Q: What does TM give for Cd5HgSTe5 in No. 156?
A: The calculated smallest direct gap is 0.289 eV.